scandium- and phosphorus-codoped HfO2, space group Pbcn (No. 60), cation-site fractions 6.25% Sc and 6.25% P, cell and ions relaxed to zero stress, single Hf28Sc2P2O64 SQS cell / HSE06 on r2SCAN+rVV10 geometries (remark: not checked against measurements) / theoretical band gap (counting any defect levels): 5.8 eV
polar orthorhombic ZrO2 (space group Pca2_1) with 6.25% of the cations replaced by Y and 6.25% by V, no applied stress, one quasirandom Zr28Y2V2O64 supercell, single-domain homogeneous reversal by way of the T phase (P4_2/nmc) / HSE06 on r2SCAN+rVV10 geometries / theoretical band gap (at the transition state): 3.6 eV
polar orthorhombic HfO2 (space group Pca2_1) with 3.12% of the cations replaced by Sc and 3.12% by V, cell and ions relaxed to zero stress, single Hf30ScVO64 SQS cell / DFT-LDA (remark: not checked against measurements) / theoretical band gap (counting any defect levels): 1.6 eV
bilayer of GaSe-type Ga2SSe (Se-Ga-Ga-S from the bottom) on HfS2 in AbC AccA stacking, sites labeled bottom to top, uppercase for anions and lowercase for cations, strained to the same lattice parameter / HSE06 on r2SCAN+rVV10 geometries (remark: not checked against measurements) / theoretical band gap: 1.5 eV
ML SnSe2/ML In2Te3 vdW heterostructure (In2Te3 in the polar α-In2Se3 phase), 2×2 SnSe2 on the octahedral side of a √3×√3 polar layer strained to match, 30° twist, P away from SnSe2 / HSE06 on r2SCAN+rVV10 geometries (remark: not checked against measurements) / theoretical band gap: 1.0 eV
(Ca, Hf)-codoped w-Al0.75Sc0.25N with Ca on 8.33% and Hf on 8.33% of cation sites, cell relaxed to zero stress, single Al28Sc12Hf4Ca4N48 SQS, all units switched together via the layered hexagonal phase / HSE06 on r2SCAN+rVV10 geometries / theoretical band gap (at the transition state): 2.6 eV
polar orthorhombic (Pca2_1) Hf0.5Zr0.5O2, La on 6.25% of cation sites, compensating O vacancies on 1.56% of O sites, uncompensated O vacancies on 1.56% of O sites, cell and ions relaxed to zero stress, single Hf15Zr15La2O62 SQS cell / r2SCAN+rVV10 (remark: not checked against measurements) / theoretical band gap (counting any defect levels): 0.6 eV
antipolar orthorhombic (Pbca) ZrO2 with Ba on 3.12% of the cation sites and Mo on 3.12% of the cation sites, stress-free, one quasi-random Zr30BaMoO64 cell / HSE06 on r2SCAN+rVV10 geometries (remark: not checked against measurements) / theoretical band gap (counting any defect levels): 2.8 eV